Crystal, Symmetry, System, Theory, Remark, Result
Se₆Ti₂Zr, "R-3, #148", -, rVV10, without LO-TO splitting, highest zone-center phonon frequency 262 cm⁻¹
As₆Ga₅In, "P31m, #157", uniaxially strained by +3% along [11-20], HSE06, -, volume 24 Å³ per atom
CoMnTe, "F-43m, #216", -, PBEsol, -, volume 16 Å³ per atom
Al₃AsP₂, "I-4m2, #119", (001) in-plane biaxial strain of +1%, PET-OMAD-S+D3(BJ) (machine-learned potential), -, "energy relative to the unstrained cell 1.384 meV/atom; mean in-plane stress, positive in tension 1.058 GPa"
CdKLiO₂, "C2/m, #12", -, MACE-MPA-0+D3(BJ) (machine-learned potential), without LO-TO splitting, highest zone-center phonon frequency 491 cm⁻¹
PbSSe₂TeZn₃, "Cm, #8", -, r2SCAN+D3(BJ), -, computed band gap 1.4 eV
InO₄Os, "P2₁/c, #14", -, rev-vdW-DF2, -, density of states within about 0.4 eV of the Fermi level 0.586 states/eV per atom; spin polarisation near the Fermi level -3.77 %; largest spin moment on one atom 0.309 μB
Ge₂LaRu, "R-3m, #166", -, PET-OMat-S (machine-learned potential), without LO-TO splitting, highest zone-center phonon frequency 212 cm⁻¹